Task: estimate the hybrid DFT (HSE06) result for the (0001) surface of SnTe2 (space group P-3m1) (11.3 Å film).
Answer: density of electronic states g(E) within roughly 0.2 eV on either side of the Fermi level 0.207 states/eV per atom

Task: estimate the r²SCAN+SOC result for the (10-10) surface of YPtSn (space group P-62m) (19.3 Å film).
Answer: density of electronic states g(E) within roughly 0.2 eV on either side of the Fermi level 0.409 states/eV per atom

Q: What does r²SCAN+rVV10+SOC give for the (10-10) face of hexagonal Sc$_{6}$RuP$_{2}$ (space group P-62m) (t$_{film}$ = 12.4 Å)?
A: The density of electronic states g(E) within roughly 0.2 eV on either side of the Fermi level is 0.963 states/eV per atom.

Task: estimate the hybrid DFT (HSE06) result for the (110) face of tetragonal Ta$_{8}$Co (space group I4/mmm) (t$_{film}$ = 20.3 Å).
Answer: density of electronic states g(E) within roughly 0.2 eV on either side of the Fermi level 0.701 states/eV per atom

Q: What does vdW-DF-C09 give for the (110) face of tetragonal HfPdCu (space group P4/mmm) (t$_{film}$ = 9.5 Å)?
A: The density of electronic states g(E) within roughly 0.2 eV on either side of the Fermi level is 0.534 states/eV per atom.

Q: What does r²SCAN-L give for CaIrCoSi2 (space group I-4m2)?
A: The density of electronic states g(E) within roughly 0.2 eV on either side of the Fermi level is 0.329 states/eV per atom.

Q: What does DFT (r2SCAN) give for the (100) face of orthorhombic Mn$_{5}$Ge (space group Cmmm) (t$_{film}$ = 3.7 Å)?
A: The density of electronic states g(E) within roughly 0.2 eV on either side of the Fermi level is 0.815 states/eV per atom, the spin polarization near E$_{F}$ is -19.91 % and the highest spin magnetic moment among all atomic sites is 3.476 μ_B.

Q: What does WC give for the (110) surface of Zr2ZnIn (space group Pmmm) (9.9 Å film)?
A: The density of electronic states g(E) within roughly 0.2 eV on either side of the Fermi level is 0.974 states/eV per atom.